When an ordered monolayer of the carboxylic acid C7H5F9O2 (R-COOH → RCOO* + ½ H2, R = 1H,1H,2H,2H-perfluorohexyl) on bare Au(111) substrate (surface density 2.29 molecules per nm², 1 in each cell) is calculated with r²SCAN+rVV10 on rev-vdW-DF2 geometries (remark: this kind of calculation missed its lab check; such changes were mostly too negative; without the herringbone reconstruction), the work-function modification Δϕ due to the coating is 0.67 eV.
When an ordered monolayer of the thiol C12H23F3S (R-SH → RS* + ½ H2, R = 12,12,12-trifluorododecyl) on bare Ir(111) substrate (surface density 3.93 molecules per nm², 1 in each cell) is calculated with r²SCAN+rVV10 on rev-vdW-DF2 geometries (remark: this kind of calculation missed its lab check; such changes were mostly too negative), the work-function modification Δϕ due to the coating is -0.82 eV.
We ran BEEF-vdW on rev-vdW-DF2 geometries on an ordered monolayer of the thiol C12H26S (R-SH → RS* + ½ H2, R = dodecyl) on bare Co(0001) substrate (surface density 4.76 molecules per nm², 1 in each cell) (remark: this kind of calculation missed its lab check; such changes were mostly too negative) and found that its work-function modification Δϕ due to the coating is -1.74 eV.
When an ordered monolayer of the carboxylic acid C13H26O2 (R-COOH → RCOO* + ½ H2, R = dodecyl) on bare (0001) surface of θ-TaN ending in an Ta layer (surface density 3.84 molecules per nm², 2 in each cell) is calculated with BEEF-vdW on rev-vdW-DF2 geometries (remark: this kind of calculation missed its lab check; such changes were mostly too negative; a carboxylate has bent over, and binds through its carbon too), the work-function modification Δϕ due to the coating is -2.27 eV.
When an ordered monolayer of the carboxylic acid C13H23F3O2 (R-COOH → RCOO* + H*, R = 12,12,12-trifluorododecyl, H* on a surface anion) on clean anatase TiO2(101) surface (surface density 2.58 molecules per nm², 1 in each cell) is calculated with r²SCAN+rVV10 on rev-vdW-DF2 geometries (remark: this kind of calculation missed its lab check; such changes were mostly too negative), the surface-dipole contribution to the work function change on coating (vacuum-level step, no band bending) is -0.89 eV.
When an ordered monolayer of the alkyne C6H10 (R-C≡CH → RCC* + ½ H2, R = butyl) on bare Ta(110) (5.21 molecules per nm², 2 per cell) is calculated with optB88-vdW on rev-vdW-DF2 geometries (remark: this kind of calculation missed its lab check; such changes were mostly too negative; noisy by about 0.05 eV), the work-function modification Δϕ due to the coating is -0.84 eV.
We ran rev-vdW-DF2 on an ordered monolayer of the aminosilane C11H19NSi (O-H* + R-SiMe2(NMe2) → O-SiMe2R* + HNMe2, R = benzyl) on hydroxylated α-quartz SiO2(0001) (9.7 geminal silanols/nm²) (surface density 1.95 molecules per nm², 2 in each cell) (remark: this kind of calculation missed its lab check; such changes were mostly too negative) and found that its surface-dipole contribution to the work function change on coating (vacuum-level step, no band bending) is -0.67 eV.
We ran rev-vdW-DF2 on an ordered monolayer of the phosphonic acid C7H9O3P (R-PO(OH)2 → RPO3H* + ½ H2, R = benzyl) on bare W(110) substrate (surface density 3.54 molecules per nm², 1 in each cell) (remark: this kind of calculation missed its lab check; such changes were mostly too negative) and found that its work-function modification Δϕ due to the coating is -2.55 eV.
When an ordered monolayer of the thiol C11H25NS (R-SH → RS* + ½ H2, R = 11-aminoundecyl) on bare Al(111) substrate (surface density 3.63 molecules per nm², 1 in each cell) is calculated with BEEF-vdW on rev-vdW-DF2 geometries (remark: this kind of calculation missed its lab check; such changes were mostly too negative; a thicker slab binds a little more weakly), the work-function modification Δϕ due to the coating is -0.48 eV.
We ran optB88-vdW on rev-vdW-DF2 geometries on an ordered monolayer of the thiol C6H5F9S (R-SH → RS* + ½ H2, R = 1H,1H,2H,2H-perfluorohexyl) on bare Pt(111) substrate (surface density 2.5 molecules per nm², 1 in each cell) (remark: this kind of calculation missed its lab check; such changes were mostly too negative; noisy by about 0.05 eV) and found that its work-function modification Δϕ due to the coating is -0.72 eV.
When an ordered monolayer of the phosphonic acid C7H9O3P (R-PO(OH)2 → RPO3H* + ½ H2, R = benzyl) on bare Ag(111) substrate (surface density 3.47 molecules per nm², 1 in each cell) is calculated with BEEF-vdW on rev-vdW-DF2 geometries (remark: this kind of calculation missed its lab check; such changes were mostly too negative), the work-function modification Δϕ due to the coating is -0.35 eV.
When an ordered monolayer of the amine C8H19N (R-NH2 → RNH2*, R = octyl) on unpassivated (010) face of β-Ga2O3 (surface density 1.46 molecules per nm², 1 in each cell) is calculated with optB88-vdW on rev-vdW-DF2 geometries (remark: this kind of calculation missed its lab check; such changes were mostly too negative), the surface-dipole contribution to the work function change on coating (vacuum-level step, no band bending) is -1.15 eV.
When an ordered monolayer of C6H6O (R-OH → RO* + ½ H2, R = phenyl) on bare Rh(111) substrate (surface density 4.6 molecules per nm², 2 in each cell) is calculated with BEEF-vdW on rev-vdW-DF2 geometries (remark: this kind of calculation missed its lab check; such changes were mostly too negative), the work-function modification Δϕ due to the coating is -1.23 eV.
When an ordered monolayer of the sulfonic acid C10H5F17O3S (R-SO3H → RSO3* + ½ H2, R = 1H,1H,2H,2H-perfluorodecyl) on bare Mo(110) substrate (surface density 2.38 molecules per nm², 1 in each cell) is calculated with BEEF-vdW on rev-vdW-DF2 geometries (remark: this kind of calculation missed its lab check; such changes were mostly too negative), the work-function modification Δϕ due to the coating is -1.23 eV.
When an ordered monolayer of the carboxylic acid C12H22O2 (R-COOH → RCOO* + H*, R = undec-10-enyl, H* on a surface anion) on bare rutile SnO2(110) (2.33 molecules per nm², 1 per cell) is calculated with BEEF-vdW on rev-vdW-DF2 geometries (remark: this kind of calculation missed its lab check; sensitive to the slab's thickness; such changes were mostly too negative), the surface-dipole contribution to the work function change on coating (vacuum-level step, no band bending) is -1.87 eV.
When an ordered monolayer of the phosphonic acid C6H2F5O3P (R-PO(OH)2 → RPO3H* + H*, R = pentafluorophenyl, H* on a surface anion) on adsorbate-free AlN(10-10) (surface density 3.24 molecules per nm², 2 in each cell) is calculated with BEEF-vdW on rev-vdW-DF2 geometries (remark: this kind of calculation missed its lab check; such changes were mostly too negative; protons moved, so the layer isn't quite the equation's product), the surface-dipole contribution to the work function change on coating (vacuum-level step, no band bending) is 2.52 eV.